First-principles data

## Pb2SeTe (010) surface [C2/m], 11.1 Å slab
DFT-r2SCAN results
electron affinity χ: 4.18 eV

## RbLaSe2 [R-3m], (11-20) surface, 8.8 Å film
optB88-vdW results
electron affinity χ: 2.06 eV

## TiS (100) surface [I41md], 11.2 Å slab
WC results
electron affinity χ: 4.01 eV

## BaSn2Te3 (010) surface [P-1], 14.0 Å slab
HSE12s results
electron affinity χ: 4.45 eV